Ca2ZnAsN (1 0 0) (No. 11), top layer CaN, then Ca
functional: r²SCAN
tensile surface stress averaged over directions: 1.4 N/m

CuSi64 (R-3m), (01-12) surface, ending in 16 Si over 16 Si and Cu
functional: r²SCAN
tensile surface stress averaged over directions: 0.4 N/m

Rh2Sn (1 0 0) (No. 62), top layer Rh, then Rh and Sn
functional: r²SCAN
tensile surface stress averaged over directions: 0.9 N/m

MgAl7 (1 1 0) (No. 225), top layer half a layer of Al, then MgAl3
functional: r²SCAN
tensile surface stress averaged over directions: 1.5 N/m

HfZr2C3 (C2/m), (131) surface, ending in HfZr2C3 over HfZr2C3
functional: r²SCAN
tensile surface stress averaged over directions: 3.0 N/m

RbGdSe2 (10-14) (No. 166), top layer Se, then RbGd
functional: r2SCAN+rVV10
tensile surface stress averaged over directions: 0.5 N/m

ordered Zr0.5Ti0.5N (0001) (No. 166), top layer half a layer of Ti, then N
functional: r²SCAN
tensile surface stress averaged over directions: -2.2 N/m

TaCoP (0 0 1) (No. 62), top layer Ta, then P
functional: r²SCAN
tensile surface stress averaged over directions: 4.1 N/m

post-perovskite CaRhO3 (1 0 0), top layer CaRhO3, then CaRhO3
functional: r²SCAN
tensile surface stress averaged over directions: -0.4 N/m

tetragonal SnO (1 0 3), top layer Sn, then O
functional: r2SCAN+rVV10
tensile surface stress averaged over directions: 0.2 N/m

Fe5Ga3 (Cmmm), (110) surface, ending in half a plane of FeGa over FeGa and 2 Fe
functional: r²SCAN
tensile surface stress averaged over directions: 2.8 N/m

BaSrAg2P2 (P-3m1), (10-12) surface, ending in P over Ag
functional: r2SCAN+rVV10
tensile surface stress averaged over directions: 0.2 N/m